- FePd2Pt (space group P4/mmm): r2SCAN magnitude of the Fe spin magnetic moment with spin-orbit coupling 3.55 μB, magnitude of the Pd spin magnetic moment with spin-orbit coupling 0.36 μB, magnitude of the Pt spin magnetic moment with spin-orbit coupling 0.42 μB, net spin magnetisation including spin-orbit coupling 4.53 μB per formula unit
- Tl2BeGeTe4 (space group I-42m): r²SCAN+rVV10 first-neighbor distance r(Be–Te) 2.50 angstrom, first-neighbor distance r(Ge–Te) 2.60 angstrom, shortest Tl–Tl bond length 3.31 angstrom
- TiPd2Zn (space group Pmmn): r2SCAN electric field gradient V_zz at Ti 0.65 ×10²¹ V/m², electric field gradient asymmetry η at the titanium nucleus 0.70, magnitude of e²qQ/h at the Ti site 3.90 MHz, highest NQR transition frequency for Ti 0.793 MHz, electric field gradient V_zz at Pd 2.49 ×10²¹ V/m², electric field gradient asymmetry η at the palladium nucleus 0.46
- K2Ta3Cl9 (space group C2/m): r²SCAN+rVV10 ∂E_g/∂p -40.5 meV/GPa, calculated hydrostatic deformation potential of the gap (dE_g/dlnV) 0.79 eV, calculated direct band gap deformation potential ∂E_g,dir/∂ln V 0.49 eV, bulk modulus B 19.5 GPa
- Ti4GaC2P (space group P-6m2): r2SCAN V/N 13 Å³/atom
- HfRhCuGa (space group F-43m): r2SCAN imaginary dielectric function ε_2 (interband only) at 3 eV 23, imaginary dielectric function ε_2 (interband only) at 5 eV 16
- TlCuRuCl6 (space group P2_1): r²SCAN+rVV10 V/N 25 Å³/atom
- YMgCu2Si2 (space group P-3m1): r2SCAN average atomic basin volume of yttrium from Bader analysis 15.4 Å³, average atomic basin volume of magnesium from Bader analysis 5.4 Å³, average atomic basin volume of copper from Bader analysis 16.8 Å³, average atomic basin volume of silicon from Bader analysis 22.1 Å³
- Sc2Rh12P7 (space group P-6): r2SCAN first-neighbor distance r(Rh–P) 2.23 angstrom, first-neighbor distance r(Sc–P) 2.94 angstrom, first-neighbor distance r(Sc–Rh) 2.94 angstrom
- SrGaGeH (space group P3m1): r²SCAN shifted to the HSE06 gap refractive index at 589 nm (E ⊥ c) 4.52, refractive index along the c axis at 589 nm 3.82
- GaCrF4 (space group C2/c): r²SCAN+U C46 -6.2 GPa
- NaVN2 (space group I-42d): r2SCAN hole effective mass in the ab plane 1.7 m0, hole eff. mass (c direction) 2.8 m0